crystal & space group & case & method & work function Φ [eV] \\
\hline
V-Rh-Ga compound V$_{2}$RhGa & I4/mmm & (100) face, 8.2 Å slab & DFT (r2SCAN) & 4.62 \\
Mg5Ga4Al4 & I4/m & (110) surface, 7.7 Å film & hybrid DFT (HSE06) & 3.79 \\
In$_{3}$Se$_{2}$S$_{2}$ (001) & C2/m & 13.3 Å slab & DFT (PBEsol) & 4.63 \\
InTi$_{4}$GeC$_{2}$ (11$\bar{2}$0) & P$\bar{6}$m2 & 4.6 Å slab & HISS & 3.62 \\
Nb-Pt compound NbPt & - & (100)-oriented slab, ≈9 Å thick, Nb → V substitution at the outermost Nb sites & PBEsol+SOC & 4.74 \\
LaPdCuGa & R3m & (11-20) surface, 4.3 Å film & HSE12s & 3.71 \\
Ru-Rh compound Ru$_{3}$Rh & Imm2 & (100) face, 8.1 Å slab & optB88-vdW & 4.80 \\
Rh-In compound Rh$_{3}$In & Pmmn & (100) face, 6.8 Å slab & r2SCAN+SOC & 4.66 \\